First-principles data

We ran LAK on r2SCAN geometries on an In atom (bonded to 6 O; 3.94 Å from the defect) at an O vacancy (charge 0; the missing O was bonded to 3 In and 1 Zn; nearest metals Zn at 1.9 Å, In at 2.0 Å, In at 2.1 Å, In at 2.3 Å and In at 3.7 Å) in a-In–Ga–Zn–O with cation ratio In:Ga:Zn = 4:1:1 (remark: such values missed their lab check, which had only other elements; a learned potential made the glass; it may ionize in a larger cell) and found that its C_Q (e²qQ/h) of ¹¹⁵In is -292 MHz.
When an In atom (with a share of the trapped electrons; neighbours O at 2.20, 2.21 and 2.22 Å; nearest metal In at 2.81 Å; 2.24 Å from the defect) at an O vacancy (charge 0; the missing O was bonded to 3 In and 1 Ga; nearest metals In at 2.0 Å, Ga at 2.0 Å, In at 2.2 Å, In at 2.5 Å and Zn at 3.5 Å) in amorphous InGaZnO4 of low density (4.75 g/cm³) is calculated with LAK on r2SCAN geometries (remark: such values missed their lab check, which had only other elements; a learned potential made the glass), the C_Q (e²qQ/h) of ¹¹⁵In is -147 MHz and the η (EFG) is 0.41.
We ran LAK on r2SCAN geometries on an In atom (bonded to 5 O; 3.69 Å from the defect) (the higher in coupling of 2 such) at an O vacancy holding one H (charge -1; as H on metal; the missing O was bonded to 1 In and 3 Zn; nearest metals Zn at 1.5 Å, Zn at 1.7 Å, Zn at 1.8 Å, Zn at 2.6 Å and Zn at 2.9 Å) in amorphous In-Zn oxide (In:Zn = 1:3) (remark: such values missed their lab check, which had only other elements; a learned potential made the glass; metals trap two of the electrons, and in HSE06 such forms are almost never as stable as charge +1) and found that its C_Q (e²qQ/h) of ¹¹⁵In is 273 MHz.
We ran LAK on r2SCAN geometries on an In atom (bonded to 5 O at 2.06 to 2.16 Å) in a-In–Ga–Zn–O with cation ratio In:Ga:Zn = 1:2:1 (no defects, quench #2) (remark: such values missed their lab check, which had only other elements; a learned potential made the glass) and found that its C_Q (e²qQ/h) of ¹¹⁵In is 149 MHz.
We ran HSE06 on r2SCAN geometries on an In atom (bonded to 5 O; to 6 O without the defect; 3.42 Å from the defect) at interstitial H (charge -1; as a hydroxyl; nearest metals Ga at 2.5 Å, In at 2.6 Å, In at 2.9 Å, Ga at 3.0 Å and In at 3.1 Å) in a-InGaO (In:Ga = 3:1) (remark: such values missed their lab check, which had only other elements; a learned potential made the glass; metals trap two of the electrons, and in HSE06 such forms are almost never as stable as charge +1) and found that its C_Q (e²qQ/h) of ¹¹⁵In is -246 MHz.
We ran HSE06 on r2SCAN geometries on an In atom (bonded to 6 O; 3.63 Å from the defect) at an O vacancy holding two H (charge +2; as one H on metal and a hydroxyl; the missing O was bonded to 1 In and 2 Zn; nearest metals Zn at 1.9 Å, In at 2.2 Å, Zn at 2.4 Å, In at 3.1 Å and Zn at 3.6 Å) in amorphous In-Ga-Zn oxide (In:Ga:Zn = 2:1:3) (remark: such values missed their lab check, which had only other elements; a learned potential made the glass) and found that its C_Q (e²qQ/h) of ¹¹⁵In is -174 MHz.
We ran LAK on r2SCAN geometries on an In atom (with a share of the trapped electrons; neighbours O at 2.13, 2.14 and 2.19 Å; nearest metal In at 3.00 Å; 2.39 Å from the defect) at interstitial H (charge -1; as a hydroxyl; nearest metals In at 2.4 Å, In at 2.5 Å, In at 2.6 Å, In at 2.7 Å and In at 2.9 Å) in a-In–Ga–Zn–O with cation ratio In:Ga:Zn = 10:1:1 (remark: such values missed their lab check, which had only other elements; a learned potential made the glass; the structure isn't a minimum in HSE06; it may ionize in a larger cell; metals trap two of the electrons, and in HSE06 such forms are almost never as stable as charge +1; includes a lasting rearrangement of the glass; the sign means little, as η is near 1) and found that its C_Q (e²qQ/h) of ¹¹⁵In is 283 MHz and its η (EFG) is 0.99.
We ran HSE06 on r2SCAN geometries on an In atom (bonded to 6 O at 2.06 to 2.27 Å) in a-In–Ga–Zn–O with cation ratio In:Ga:Zn = 3:2:1 (no defects, quench #2) (remark: such values missed their lab check, which had only other elements; a learned potential made the glass; the sign means little, as η is near 1) and found that its C_Q (e²qQ/h) of ¹¹⁵In is -249 MHz.
We ran HSE06 on r2SCAN geometries on an In atom (bonded to 5 O; to 6 O without the defect; 3.81 Å from the defect) at interstitial H (charge -1; as H on metal; nearest metals Zn at 1.7 Å, In at 1.9 Å, Zn at 2.7 Å, Ga at 2.9 Å and Zn at 3.4 Å) in a-In–Ga–Zn–O with cation ratio In:Ga:Zn = 1:1:2 (remark: such values missed their lab check, which had only other elements; a learned potential made the glass; usually not the lowest form at this charge; includes a lasting rearrangement of the glass) and found that its C_Q (e²qQ/h) of ¹¹⁵In is -328 MHz.
We ran r2SCAN meta-GGA on an In atom (with a share of the trapped electrons; neighbours O at 2.14, 2.17 and 2.18 Å; nearest metal In at 3.07 Å; 1.49 Å from the defect) at an O vacancy (charge 0; the missing O was bonded to 4 In; nearest metals In at 1.5 Å, In at 2.1 Å, In at 2.2 Å, In at 2.6 Å and Zn at 3.7 Å) in amorphous In-Ga-Zn oxide (In:Ga:Zn = 5:1:6) (remark: such values missed their lab check, which had only other elements; a learned potential made the glass; the sign means little, as η is near 1) and found that its C_Q (e²qQ/h) of ¹¹⁵In is -328 MHz and its η (EFG) is 0.92.
When an In atom (bonded to 6 O at 2.12 to 2.62 Å) in a-InZnO (In:Zn = 1:1) (no defects, quench #3) is calculated with r2SCAN with semicore states (remark: such values missed their lab check, which had only other elements; a learned potential made the glass), the C_Q (e²qQ/h) of ¹¹⁵In is -246 MHz.
When an In atom (with a share of the trapped electrons; neighbours O at 2.12, 2.14, 2.19, 2.36 and 2.64 Å; nearest metal In at 2.84 Å; 1.74 Å from the defect) at an O vacancy (charge 0; the missing O was bonded to 2 In and 1 Ga; nearest metals In at 1.7 Å, In at 1.7 Å, Ga at 2.6 Å, Ga at 3.1 Å and Ga at 3.3 Å) in a-InGaO (In:Ga = 2:1) is calculated with LAK on r2SCAN geometries (remark: such values missed their lab check, which had only other elements; a learned potential made the glass; it may ionize in a larger cell), the C_Q (e²qQ/h) of ¹¹⁵In is 226 MHz and the η (EFG) is 0.68.
When an In atom (bonded to 5 O at 2.12 to 2.24 Å) in a-InZnO (In:Zn = 1:5) (no defects, quench #1) is calculated with r2SCAN meta-GGA (remark: such values missed their lab check, which had only other elements; a learned potential made the glass), the C_Q (e²qQ/h) of ¹¹⁵In is -154 MHz and the η (EFG) is 0.22.
We ran HSE06 on r2SCAN geometries on an In atom (bonded to 5 O; 2.75 Å from the defect) at interstitial H (charge +1; as a hydroxyl; nearest metals Ga at 2.4 Å, Ga at 2.5 Å, In at 2.7 Å, Ga at 2.8 Å and Ga at 3.0 Å) in a-InGaO (In:Ga = 1:5) (remark: such values missed their lab check, which had only other elements; a learned potential made the glass; the sign means little, as η is near 1) and found that its C_Q (e²qQ/h) of ¹¹⁵In is 255 MHz.
We ran LAK on r2SCAN geometries on an In atom (bonded to 6 O; 2.78 Å from the defect) at interstitial H (charge -1; as a hydroxyl; nearest metals In at 2.8 Å, In at 2.8 Å, In at 2.9 Å, In at 3.0 Å and In at 3.1 Å) in a-In–Ga–Zn–O with cation ratio In:Ga:Zn = 2:1:1 (remark: such values missed their lab check, which had only other elements; a learned potential made the glass; it may ionize in a larger cell; metals trap two of the electrons, and in HSE06 such forms are almost never as stable as charge +1; includes a lasting rearrangement of the glass) and found that its C_Q (e²qQ/h) of ¹¹⁵In is -299 MHz.
When an In atom (bonded to 6 O; 2.21 Å from the defect) at an O vacancy (charge +2; the missing O was bonded to 2 In, 1 Ga and 1 Zn; nearest metals Zn at 2.0 Å, In at 2.2 Å, Ga at 2.3 Å, In at 2.6 Å and Zn at 3.1 Å) in a-In–Ga–Zn–O with cation ratio In:Ga:Zn = 4:2:3 is calculated with r2SCAN meta-GGA (remark: such values missed their lab check, which had only other elements; a learned potential made the glass), the C_Q (e²qQ/h) of ¹¹⁵In is -261 MHz and the η (EFG) is 0.52.
When an In atom (bonded to 5 O at 2.04 to 2.61 Å) in a-In–Ga–Zn–O with cation ratio In:Ga:Zn = 2:2:1 (no defects, quench #4) is calculated with LAK on r2SCAN geometries (remark: such values missed their lab check, which had only other elements; a learned potential made the glass), the C_Q (e²qQ/h) of ¹¹⁵In is -245 MHz.
We ran r2SCAN meta-GGA on an In atom (bonded to 5 O; 2.57 Å from the defect) at an O vacancy (charge 0; the missing O was bonded to 3 In; nearest metals In at 1.7 Å, In at 1.9 Å, In at 2.6 Å, Ga at 3.4 Å and Ga at 3.5 Å) in a-InGaO (In:Ga = 1:1) (remark: such values missed their lab check, which had only other elements; a learned potential made the glass) and found that its C_Q (e²qQ/h) of ¹¹⁵In is 245 MHz and its η (EFG) is 0.83.
We ran r2SCAN with semicore states on an In atom (bonded to 6 O at 2.11 to 2.50 Å) in a-InZnO (In:Zn = 5:1) (no defects, quench #2) (remark: such values missed their lab check, which had only other elements; a learned potential made the glass; the sign means little, as η is near 1) and found that its C_Q (e²qQ/h) of ¹¹⁵In is 298 MHz.
We ran r2SCAN meta-GGA on an In atom (with a share of the trapped electrons; neighbours O at 2.18, 2.20, 2.28 and 2.43 Å; nearest metal Zn at 2.93 Å; 1.95 Å from the defect) at an O vacancy (charge 0; the missing O was bonded to 1 In and 3 Zn; nearest metals In at 1.9 Å, Zn at 2.0 Å, Zn at 2.5 Å, Zn at 2.6 Å and Zn at 3.3 Å) in a-InZnO (In:Zn = 1:2) (remark: such values missed their lab check, which had only other elements; a learned potential made the glass; the structure isn't a minimum in HSE06; includes a lasting rearrangement of the glass) and found that its C_Q (e²qQ/h) of ¹¹⁵In is -263 MHz and its η (EFG) is 0.80.
We ran r2SCAN meta-GGA on an In atom (bonded to 5 O at 2.11 to 2.23 Å) in a-In–Ga–Zn–O with cation ratio In:Ga:Zn = 3:1:1 (no defects, quench #3) (remark: such values missed their lab check, which had only other elements; a learned potential made the glass) and found that its C_Q (e²qQ/h) of ¹¹⁵In is 183 MHz and its η (EFG) is 0.83.
We ran LAK on r2SCAN geometries on an In atom (bonded to 6 O at 2.12 to 2.36 Å) in In2O3 with an amorphous structure (no defects, quench #4) (remark: such values missed their lab check, which had only other elements; a learned potential made the glass) and found that its C_Q (e²qQ/h) of ¹¹⁵In is 198 MHz.
When an In atom (bonded to 5 O; 2.56 Å from the defect) at interstitial H (charge +1; as a hydroxyl; nearest metals Zn at 2.3 Å, Ga at 2.5 Å, Zn at 2.5 Å, In at 2.6 Å and Zn at 2.9 Å) in amorphous In-Ga-Zn oxide (In:Ga:Zn = 1:1:4) is calculated with HSE06 on r2SCAN geometries (remark: such values missed their lab check, which had only other elements; a learned potential made the glass; includes a lasting rearrangement of the glass), the C_Q (e²qQ/h) of ¹¹⁵In is 97 MHz.
When an In atom (bonded to 5 O; 3.51 Å from the defect) at interstitial H (charge +1; as a hydroxyl; nearest metals Zn at 2.4 Å, In at 2.6 Å, Ga at 2.6 Å, In at 2.8 Å and In at 3.1 Å) in amorphous In-Ga-Zn oxide (In:Ga:Zn = 5:1:3) is calculated with LAK on r2SCAN geometries (remark: such values missed their lab check, which had only other elements; a learned potential made the glass), the C_Q (e²qQ/h) of ¹¹⁵In is -164 MHz.
We ran LAK on r2SCAN geometries on an In atom (bonded to 5 O; to 6 O without the defect; 2.63 Å from the defect) at an O vacancy holding one H (charge +1; as H on metal; the missing O was bonded to 1 In, 2 Ga and 1 Zn; nearest metals Ga at 1.8 Å, Zn at 1.9 Å, In at 2.6 Å, Ga at 2.9 Å and Ga at 3.3 Å) in amorphous In-Ga-Zn oxide (In:Ga:Zn = 1:3:6) (remark: such values missed their lab check, which had only other elements; a learned potential made the glass; includes a lasting rearrangement of the glass) and found that its C_Q (e²qQ/h) of ¹¹⁵In is 320 MHz.
When an In atom (with a share of the trapped electrons; neighbours O at 2.16, 2.23, 2.24, 2.31 and 2.34 Å; nearest metal In at 2.96 Å; 2.6 Å from the defect) at interstitial H (charge -1; as a hydroxyl; nearest metals Zn at 2.4 Å, Zn at 2.4 Å, In at 2.6 Å, In at 2.7 Å and In at 2.9 Å) in a-In–Ga–Zn–O with cation ratio In:Ga:Zn = 3:1:2 is calculated with LAK on r2SCAN geometries (remark: such values missed their lab check, which had only other elements; a learned potential made the glass; the structure isn't a minimum in HSE06; it may ionize in a larger cell; metals trap two of the electrons, and in HSE06 such forms are almost never as stable as charge +1; includes a lasting rearrangement of the glass), the C_Q (e²qQ/h) of ¹¹⁵In is -94 MHz and the η (EFG) is 0.88.